Simulation summary

(110) Ba2Zr3O8 surface (C2/m, No. 12), slab thickness = 5.7 Å; HSE06; valence band maximum below the vacuum level 5.9 eV
Ba3Sr2CaPd3Ag3 (C2, No. 5); r2SCAN+D3(BJ); formation energy -0.4 eV atom⁻¹
TiPd2 (I4/mmm, No. 139), Hf_Ti center, 1 in every 9 substituted; N12; electronic density of states near the Fermi level (within about 0.4 eV) 0.660 states/eV per atom
(010) monoclinic Ba2BiSbO6 surface, slab thickness = 9.0 Å; HISS; valence band maximum below the vacuum level 5.5 eV
BaNbO3 (P6_3/mmc, No. 194); r2SCAN; a 5.975 Å; c-axis lattice parameter 9.414 Å
B1 scandium mononitride, Pd_Sc center, 1 in every 16 substituted; PBEsol; electronic density of states near the Fermi level (within about 0.4 eV) 0.135 states/eV per atom
Mg6PtIn2 (P31m), Ag substituting for In, 1 in 12; mBEEF (remark: doubtful: it includes the strain energy of another functional's geometry); substitution energy E_sub -0.1 eV
In2Te, slab model of the (110) surface, thickness ~12 Å, Au replacing the outermost In atoms; r2SCAN; electron work function 4.3 eV